First-principles data

compound	system	functional	remark	result
otherwise clean Si(001)-2×1, with one Ge atom in the nearest like top site that isn't bonded to the site	reaction SiH2Cl* → SiH2* + Cl* (decomposition of an adsorbed fragment; the group's Cl moves to a surface Si atom that is three or more bonds from its site, and its Si atom bonds to a surface Si atom that is two bonds from its site) at the two atoms of one dimer (Si-SiH2Cl and Si-Cl), 2.36 nm² cell	r2SCAN+rVV10	not checked against measurements; the reference surface relaxed to a lower form	reaction energy to the product, at the best site found -0.80 eV
4H-silicon carbide	beryllium–phosphorus complex (Be$_{\mathrm{Si}}$–P$_{\mathrm{C}}$), minimum-energy configuration at every charge state	DFT-HSE06	not checked against measurements	E(0/−) - E$_{VBM}$ 0.76 eV; pressure dependence of the (0/-1) level above E$_V$, d(E$_T$ − E$_V$)/dP 9 meV/GPa; ∂(E$_{CBM}$ − ε(0/-1))/∂P -6 meV/GPa
a single Co adatom at a close-packed step of Ta(110)	-	transition-state theory on PBEsol	the same calculation in r2SCAN+rVV10 missed its lab check on barriers; functionals disagree on its spin	k$_{edge}$ per path for hopping along the step foot (T = 25 °C) 2000 s⁻¹; k$_{edge}$ per path for hopping along the step foot (T = 100 °C) 140000 s⁻¹; k$_{edge}$ per path for hopping along the step foot (T = 250 °C) 1.7e+07 s⁻¹; k$_{edge}$ per path for hopping along the step foot (T = 400 °C) 2.4e+08 s⁻¹
HfF$_4$(100) plus one HfF$_4$ unit	reaction Hf* + F* + Si(CH3)3(OCH3)(g) → Hf(OCH3)* + SiF(CH3)3(g) at the added Hf atom (originally bonded to 6 F), surface unit cell of 1.52 nm²	RPBE//r2SCAN+rVV10	not checked against measurements	ΔE of ligand uptake 0.23 eV